DFT results

| Compound | Space group | System | Method | Result |
|---|---|---|---|---|
| CoCuInBi | Pmc21 | (0 1 0) facet, 16.4 Å slab | DFT-LDA | mean density of states in a window of roughly ±0.2 eV centred on E_F 0.798 states/eV per atom |
| Rh2Co3Ni | C2/m | - | DFT-LDA | net magnetic moment μ 0.94 μB per atom |